DFT results

Si(110) with a monolayer of H (one on each outermost Si atom), etch step (*Si)(*SiH)2SiH + H2(g) → (*Si)(*SiH)SiH2 + *SiH2 (H2 breaking the Si-Si chain bond), 1.25 nm² supercell by rev-vdW-DF2//r2SCAN+rVV10 (remark: not checked against measurements) -> adsorption energy before reaction (negative if bound) -0.04 eV, reaction energy (from the separated reactants to the product) 0.86 eV
amorphous SiO2 with 4.1 OH per nm², etch step (*O)SiF3 + HCl(g) → *OH + SiClF3(g) (HCl breaking the last Si-O back bond; once the site has reacted with 2 HF), at a site where one Si atom starts bonded to F at 1.56, F at 1.57, F at 1.57, O at 1.60 Å, 1.45 nm² cell by r2SCAN+rVV10 (remark: not checked against measurements; one patch of a glass that a learned potential made; one site of one small amorphous model; the surface is metastable, as it has a lower form) -> adsorption energy before reaction (negative if bound) -0.41 eV, reaction energy (from the separated reactants to the separated products) 0.52 eV, reaction energy (from the separated reactants to the separated products, at the best site found) 0.35 eV, reaction energy (from the separated reactants to the adsorbed products, before desorption) 0.10 eV